Calculated properties

AgSbTeO₆ (P-31c, #163) / r2SCAN / electronic dielectric constant: 4.05 / ionic dielectric constant: 4.79 / refractive index: 2.01 / birefringence: 0.179 / normal-incidence reflectance below the band gap: 0.113 / electronic contribution to the polarizability: 14.9 Å³ per formula unit
Ca2MnVO6 (P21/m) / r2SCAN+U and HSE06 (remark: has imaginary modes) / electronic dielectric constant: 5.93 / refractive index: 2.44 / birefringence: 0.120 / normal-incidence reflectance below the band gap: 0.175 / electronic contribution to the polarizability: 16.2 Å³ per formula unit / maximum polar-mode LO frequency ωLO: 804 1/cm
BaZrF6 (Cmme) / r2SCAN (remark: has imaginary modes) / electronic dielectric constant: 2.45 / ionic dielectric constant: 8.03 / refractive index: 1.57 / birefringence: 0.020 / normal-incidence reflectance below the band gap: 0.049 / electronic contribution to the polarizability: 9.33 Å³ per formula unit
Ba₂ZnV₂O₈ (P2₁/c, #14) / r2SCAN / electronic dielectric constant: 3.57 / ionic dielectric constant: 7.31 / refractive index: 1.89 / birefringence: 0.030 / normal-incidence reflectance below the band gap: 0.095 / electronic contribution to the polarizability: 21.8 Å³ per formula unit
Cu2CdSiS4 (I-42m) / r2SCAN / electronic dielectric constant: 6.81 / ionic dielectric constant: 2.70 / refractive index: 2.61 / birefringence: 0.003 / normal-incidence reflectance below the band gap: 0.199 / electronic contribution to the polarizability: 24.0 Å³ per formula unit
Mg₂Al₃CrS₈ (R-3m, #166) / HSE06 / electronic dielectric constant: 5.41 / refractive index: 2.33 / birefringence: 0.095 / normal-incidence reflectance below the band gap: 0.159 / electronic contribution to the polarizability: 37.5 Å³ per formula unit
LuNbO4 (C2/m) / r2SCAN / electronic dielectric constant: 4.05 / ionic dielectric constant: 41.0 / refractive index: 2.01 / birefringence: 0.153 / normal-incidence reflectance below the band gap: 0.113 / electronic contribution to the polarizability: 10.7 Å³ per formula unit
wurtzite-derived Mg₂PN₃ / HSE06 / electronic dielectric constant: 3.90 / refractive index: 1.97 / birefringence: 0.027 / normal-incidence reflectance below the band gap: 0.107 / electronic contribution to the polarizability: 7.59 Å³ per formula unit
Ba₂PtSnO₆ (R-3m, #166) / r2SCAN (remark: has imaginary modes) / electronic dielectric constant: 5.15 / refractive index: 2.27 / birefringence: 0.188 / normal-incidence reflectance below the band gap: 0.151 / electronic contribution to the polarizability: 20.2 Å³ per formula unit / maximum polar-mode LO frequency ωLO: 782 1/cm
BaLaCuSeS2 (Cmcm) / HSE06 / electronic dielectric constant: 5.64 / refractive index: 2.37 / birefringence: 0.178 / normal-incidence reflectance below the band gap: 0.166 / electronic contribution to the polarizability: 22.8 Å³ per formula unit
Ca₂Ni₃O₈ (C2/m, #12) / r2SCAN+U / electronic dielectric constant: 6.81 / ionic dielectric constant: 4.60 / refractive index: 2.61 / birefringence: 0.701 / normal-incidence reflectance below the band gap: 0.199 / electronic contribution to the polarizability: 22.6 Å³ per formula unit
Fe₃Cr₂Si₃O₁₂ (Cc, #9) / HSE06 / electronic dielectric constant: 3.74 / refractive index: 1.93 / birefringence: 0.001 / normal-incidence reflectance below the band gap: 0.101 / electronic contribution to the polarizability: 22.7 Å³ per formula unit
layered perovskite Rb₂MgF₄ / r2SCAN / electronic dielectric constant: 2.08 / ionic dielectric constant: 3.57 / refractive index: 1.44 / birefringence: 0.005 / normal-incidence reflectance below the band gap: 0.033 / electronic contribution to the polarizability: 7.14 Å³ per formula unit
FeSn2F6 (P-1) / HSE06 / electronic dielectric constant: 3.08 / refractive index: 1.76 / birefringence: 0.113 / normal-incidence reflectance below the band gap: 0.075 / electronic contribution to the polarizability: 12.8 Å³ per formula unit
CrTiF₆ (C2/m, #12) / HSE06 / electronic dielectric constant: 2.47 / refractive index: 1.57 / birefringence: 0.044 / normal-incidence reflectance below the band gap: 0.049 / electronic contribution to the polarizability: 8.27 Å³ per formula unit
MgCdSi2As4 (I-4) / r2SCAN / electronic dielectric constant: 9.95 / ionic dielectric constant: 2.24 / refractive index: 3.15 / birefringence: 0.012 / normal-incidence reflectance below the band gap: 0.269 / electronic contribution to the polarizability: 33.8 Å³ per formula unit